Calculated properties

As1 Ge2 P3 Zn2 [Fmm2, #42] by r2SCAN+D4 => volume 20.2 Å³ per atom
Ge2 Ru2 Sr1 [I4/mmm, #139] by r2SCAN => magnetic moment 0.00 μB per atom
Ca7F12 [P-1] by r2SCAN+rVV10 => computed band gap 0.43 eV
Br1 Cu1 In2 Te3 [P1, #1] by HSE06 => computed band gap 1.57 eV
Nb2 Pd1 Te6 [C2/m, #12] by r2SCAN+rVV10 => density 7.15 g/cm³, energy above competing phases 7 meV/atom, cohesive energy 4.14 eV/atom, states at Fermi level 0.25 per eV per atom
sofiite (Zn2(SeO3)Cl2) by r2SCAN+rVV10 (remark: without LO-TO splitting) => highest zone-center phonon 836 cm⁻¹
As1 Cu1 Mg1 Se4 [I-4, #82] by r2SCAN+rVV10 => magnetic moment 0.00 μB per atom
Cu3 Ti1 Zr2 [R-3m, #166] by r2SCAN (remark: the magnetic order is undecided) => magnetic moment 0.11 μB per atom
ZnBe2(BO3)2 [P-1] by HSE06 => computed least direct gap 7.42 eV
Au2GaAl3 [Pn-3m] by r2SCAN => magnetic moment 0.00 μB per atom
Re1 Tc3 Zr2 [R-3m, #166] by r2SCAN => magnetic moment 0.00 μB per atom
Ti2Cu2Ga [P4/mbm] by r2SCAN => formation energy -0.21 eV per atom
Ba1 Bi1 Li1 [Pnma, #62] by r2SCAN+rVV10 => density 6.12 g/cm³, energy above competing phases -68 meV/atom, cohesive energy 3.16 eV/atom
Ge1 I6 Sn1 Tl2 [R3, #146] by optB86b-vdW => magnetic moment 0.00 μB per atom
SrHfS3 [Pnma] by r2SCAN+rVV10 (remark: without LO-TO splitting) => highest zone-center phonon 368 cm⁻¹
Be1 Si1 Zr1 [I41md, #109] by r2SCAN, quasi-harmonic to first order => mean linear thermal expansion at 300 K by r2SCAN 7.2 10⁻⁶/K, mean linear thermal expansion from 300 to 1000 K by r2SCAN 8.5 10⁻⁶/K, mean Grüneisen parameter at 300 K by r2SCAN 1.38, thermal pressure coefficient at 300 K by r2SCAN 3.03 MPa/K
β-PtO2 by r2SCAN => magnetic moment 0.00 μB per atom
Be1 F1 H1 O1 [P212121, #19] by HSE06 => computed least direct gap 8.27 eV
As2 K1 Ru2 [I4/mmm, #139] by phonons alone in PBEsol, at 300 K => mean free path of electrons at 300 K 9.6 nm
LiGaGeSe4 [I-4] by r2SCAN => electronic permittivity by r2SCAN 5.97
AgSbP2S6 [R-3] by r2SCAN, of the electrons alone, at long wavelengths => refractive index 2.619, birefringence 0.829
As1 Nb1 V1 [Pnma, #62] by r2SCAN => volume 15.2 Å³ per atom
P2 Sr2 Zn1 [Pmmn, #59] by DD-r2SCANH with spin-orbit coupling => excess of the least direct gap over the band gap by DD-r2SCANH 0.00 eV
InOF [Pmn21] by r2SCAN+rVV10 => density 6.15 g/cm³, energy above competing phases 84 meV/atom, cohesive energy 4.40 eV/atom; vs experiment: InOF (Fddd): density 6.6 g/cm³
Pb4 Se2 Ta1 [P-3m1, #164] by r2SCAN+rVV10 => spin polarisation of the current, negative for the minority spin 0.0 %, root-mean-square Fermi velocity 7.61 10⁵ m/s, lowest plasma frequency of any direction 3.25 eV, resistivity times mean free path 14.0 10⁻¹⁶ Ω m², resistivity times mean free path, along the best axis 10.6 10⁻¹⁶ Ω m², resistivity times mean free path, along the worst axis 38.7 10⁻¹⁶ Ω m²
C1 Sc3 Zn1 [Pm-3m, #221] by r2SCAN, for the best-conducting or the mean polarisation => energy of the lowest plasmon for the best-conducting or the mean polarisation 13.77 eV
Ca2Pd2In [C2/c] by r2SCAN => share of sunlight that a flat surface absorbs 36 %, plasmonic quality −ε1/ε2 at 555 nm 0.66, reflectance at 555 nm 65 %, transmittance of daylight through a film 10 nm thick 38 %, contrast of the reflectance between polarisations at 555 nm 18 points
Cs1 F3 Hg2 [P-6m2, #187] by r2SCAN+rVV10 => magnetic moment 0.00 μB per atom
NaLi2As [Imm2] by r2SCAN => formation energy -0.68 eV per atom
Ca1 Re2 Si2 [I4/mmm, #139] by r2SCAN+rVV10 => magnetic moment 0.00 μB per atom
Bi2 Mn2 Te5 [P-3m1, #164] by r2SCAN+rVV10 => density-of-states mass of the electrons 0.95 mₑ, electron mass in the lightest direction 0.25 mₑ, electron mass in the heaviest direction 0.65 mₑ, electrons' distance to the next band at their edge 0.36 eV, density-of-states mass of the holes 0.90 mₑ, hole mass in the lightest direction 0.42 mₑ
Fe1 La2 Ni1 O6 [C2/m, #12] by r2SCAN => largest atomic moment 3.59 μB, magnetisation 0.00 T, lead of parallel spins over the best other order -13 meV per magnetic atom